Simulation summary

1. Ca₅In₂ (space group C2/c, #15), neutral vacant Ca site (VCa) (13-fold site), 28-atom cell, In-rich: PET-OMat-S (machine-learned potential) defect formation energy 0.93 eV
2. CsVF3 (space group Pm-3m), neutral H interstitial, 30-atom cell, from the pure elements: PBEsol defect formation energy 1.68 eV
3. Fe₄PtRh (space group F4̄3m, #216), neutral antisite Fe on the Rh sublattice (FeRh), 24-atom cell, from the pure elements: r2SCAN defect formation energy 0.67 eV
4. ordered Sr₀.₈Ca₀.₂Te (space group I4/mmm, #139), neutral vacant Sr site (VSr) (site 2 of 2), 30-atom cell, from the pure elements: r2SCAN+D3(BJ)-ATM (remark: doubtful: it includes the strain energy of another functional's geometry) defect formation energy 6.50 eV
5. AuGa₂SrZn (space group I4̄m2, #119), neutral H interstitial (Hᵢ), 25-atom cell, from the pure elements: r2SCAN defect formation energy 0.12 eV
6. CsAuTe2Se (space group C2/c), neutral Cs vacancy, 40-atom cell, from the pure elements: LDA (remark: doubtful: it includes the strain energy of another functional's geometry) defect formation energy 3.24 eV
7. AlGdO₃ (space group Imma, #74), neutral vacant Al site (VAl), 40-atom cell, from the pure elements: PBEsol defect formation energy 12.34 eV
8. Co₂GaGe₂ (space group P3̄m1, #164), neutral vacant Co site (VCo), 30-atom cell, from the pure elements: r2SCAN defect formation energy 0.40 eV